Computed values

We ran harmonic transition-state theory on r2SCAN+rVV10//rev-vdW-DF2 on WH2(a) → WH(a) + H(a) on the W(110) facet (remark: the same calculation in rev-vdW-DF2 missed its lab check on barriers) and found that its log10 of the forward rate constant in s⁻¹ (200 °C) is 7.8, its log10 of the forward rate constant in s⁻¹ (300 °C) is 8.7, its log10 of the forward rate constant in s⁻¹ (400 °C) is 9.4 and its log10 of the backward rate constant in s⁻¹ (300 °C, per site at unit coverages) is 10.2.

When the reaction Ge2H6(g) + H* → GeH3* + GeH4(g) (exchange with a surface group; the molecule's Ge atom gives one of its own H atoms to the leaving group, and takes the surface's) at a surface Ge atom next to Si on Si(001)-(2×1)-H surface (cell cross-section 2.36 nm² parallel to the surface) is calculated with RPBE//r2SCAN+rVV10 (remark: not checked against measurements), the activation barrier (from the adsorbed state) is 1.20 eV, the transition-state energy (relative to the separated reactants) is 1.58 eV, the reverse barrier (from the adsorbed products) is 1.49 eV and the overall barrier (largest rise from any state to a later one, desorption included) is 1.58 eV.